First-principles data

According to optB86b-vdW, a bilayer of H-WSeTe (Te-W-Se from the bottom) on H-WSeTe (Se-W-Te from the bottom) midway between AbA BcB and AbA CaC stacking (sites lettered from the bottom, anions in capitals) (remark: not checked against measurements; sensitive to the choice of valence shells) has an energy relative to AbA BcB stacking of 16.82 meV per unit cell and an interlayer spacing between the facing atomic planes of 3.692 Å.